{"compound": "CrSeI", "space_group": "No. 11", "system": "nanosheet, 1 layer", "method": "LDA", "remark": "doubtful", "hole effective mass (harmonic mean over directions) [m_0]": 1.420}
{"compound": "NiC4N2H8O4", "space_group": "No. 12", "method": "HSE", "hole effective mass (harmonic mean over directions) [m_0]": 1.297, "maximum site-projected spin moment [Bohr magnetons]": 1.736}